Calculated properties

Compound; Case; Method; Remark; Average Born effective charge of Zr along the a axis [e]; Mean Born charge of zirconium in the b direction [e]; Average Born effective charge of Zr along the c axis [e]; Average Born effective charge of O along the a axis [e]; Mean Born charge of oxygen in the b direction [e]; Average Born effective charge of O along the c axis [e]
a (111) superlattice of perovskite SrTiO3 and SrZrO3; 2 and 2 cation planes in turn, stress-free, space group Pc, pseudocubic axes a ≤ b ≤ c; PBEsol on r2SCAN+rVV10 geometries; not checked against measurements; 6.37; 6.38; 6.38; -3.00; -3.02; -3.02